First-principles data

Ga2Cu3NiHf2 (P3m1) by MACE-MPA-0 (machine-learned potential) -> wavenumber of the lowest-lying optical phonon at the Brillouin zone centre (negative if imaginary) 83.49 cm⁻¹
CdHg3ZnTe5 (Imm2) by HLE16 -> hole conductivity effective mass (directional harmonic mean) 0.135 m_0
Al3ZnSr2 (Cm) by r²SCAN -> minimum atomic pair distance r_min 2.718 Å
ZrRhPdAu (Pmmm), Ag substituting for Pd, 1 in 8 by PET-OMat-S (machine-learned potential) -> substitutional energy 1.30 eV